First-principles data

InGaBAlP₄ in Pm, -3.6% strain along [001], no Poisson relaxation by hybrid DFT (HSE06) => softest optical mode frequency at q = 0 (negative if unstable) 64.58 1/cm
ZnIr₂Sn₂ in C2/m by hybrid DFT (HSE06) => mean atomic volume 18.0 Å^3/atom
NiAs-type PtSn, under biaxial strain of +0.8% in the (112̄0) plane by hybrid DFT (HSE06) => softest optical mode frequency at q = 0 (negative if unstable) 76.88 1/cm
ZnCuSb₂ in Amm2 by PET-OMat-S (machine-learned potential) => formation enthalpy 0.06 eV atom⁻¹